Calculated properties

wurtzite zinc oxide in P6_3mc, N–Cu defect pair (N(O)–Cu(Zn)), charge -1, spin 1/2, about C3v symmetry, nucleus: Cu with 1 N at 1.87 Å and 3 O at 2.04 Å, part of the defect and with the most spin by hybrid DFT (HSE06) (remark: transition-metal guests' couplings missed their lab check; the orbital term is left out, and may be large) → dipolar ⁶³Cu hyperfine coupling A_dip (A∥ = A_iso + 2A_dip) 282 MHz